crystal & space group & case & theory & remark & result \\
\hline
C4H5N2O3P & P21/c & at 4 GPa & DFT (LDA) & doubtful & hole mass (harmonic mean over directions) 2.643 m_e \\
NbCo3Si2 & P4/mmm & on the lattice of NbCo3Ge2 & PBEsol+DMFT & - & largest lasting moment of a d shell in the paramagnet 0.274 μB; largest instantaneous moment of a d shell 1.738 μB; mass enhancement of the quasiparticles 1.501 \\
SrCrF$_{4}$ & I4/mcm, no. 140 & FM ordering & DFT (PBEsol) & - & energy of formation -3.08 eV per atom \\
Hf2NbSe2Te4 & P3m1 & +1.5% biaxial strain in the (0001) plane & TASK & - & calculated band gap 0.00 eV \\
MnRhCoSi & F-43m & -3% biaxial strain in the (001) plane, other dimensions held & DFT (LDA) & - & density of states within about 0.2 eV of the Fermi level 0.531 states/eV per atom; mean Fermi velocity 3.590 10⁵ m/s; spin polarisation near the Fermi level 0.55 %; largest spin moment on one atom 3.055 μB; magnetocrystalline anisotropy (positive for an easy axis) 0.069 meV/atom; magnetocrystalline anisotropy per volume (positive for an easy axis) 0.989 MJ/m³ \\
Co$_{5}$SnAs$_{2}$ & Immm, no. 71 & - & optB86b-vdW & - & net moment 0.15 μB per atom \\
Mn4Pt4Ni & I4/mmm & - & hybrid DFT (HSE06) & not the ground state; doubtful: it includes the strain energy of another functional's geometry & energy of formation -0.42 eV per atom \\
In$_{4}$Al$_{3}$As$_{4}$P$_{3}$ & R3m, no. 160 & at p = 6 GPa & hybrid DFT (HSE06) & - & calculated smallest direct gap 1.632 eV \\